DFT results

Crystal & Symmetry & Functional & Energy separation between the two highest valence bands [eV] \\
\hline
AlGePo & R-3m & r2SCAN+rVV10 & 0.59 \\
RbPbSb & P6₃mc & r2SCAN+rVV10 & 0.49 \\
YRuH₅ & Immm & DFT (r2SCAN) & 0.36 \\
K₂Ti₂O₃Se₂ & C2/m & DFT (r2SCAN) & 0.08 \\
ordered Ba₀.₈Ca₀.₂ZrO₃ & P4/m & DFT (r2SCAN) & 0.00 \\
BaAgScSeS₂ & Cmcm & DFT (r2SCAN) & 0.01 \\
Ba₂S₃ & I4₁md & r2SCAN+rVV10 & 0.29 \\
RbCdP & P6₃/mmc & r2SCAN+rVV10 & 0.00 \\
HfP2O6Cl2 & P-3m1 & r2SCAN+rVV10 & 0.16 \\
Na2TiSe3 & P21/m & DFT (r2SCAN) & 0.17 \\
C₅H₉FN₂O₃ & P2₁2₁2₁ & r2SCAN+rVV10 & 0.00 \\
C4H8Cl4O2Te & Cmcm & r2SCAN+rVV10 & 0.19 \\